{"compound": "Ta2Mn", "space_group": "I4/mmm, no. 139", "system": "(001)-oriented surface, t_film = 9.7 Å", "method": "r2SCAN+rVV10", "WF [eV]": 4.46}
{"compound": "YPdBi2", "space_group": "P4/nmm, no. 129", "system": "(100)-oriented surface, t_film = 4.6 Å", "method": "DFT (PBEsol)", "WF [eV]": 4.12}
{"compound": "Ca2LaCu", "space_group": "P4mm, no. 99", "system": "(110)-oriented surface, t_film = 5.1 Å", "method": "vdW-DF3-opt1", "WF [eV]": 2.93}
{"compound": "Ta2MoMn", "space_group": "P4/mmm, no. 123", "system": "(110)-oriented surface, t_film = 4.4 Å", "method": "HSE06 hybrid DFT", "WF [eV]": 4.67}